Compound & Space group & Method & Computed energy gap [eV] \\
\hline
InGaSe2I2 & P1 & HSE06+D3(BJ) & 1.99 \\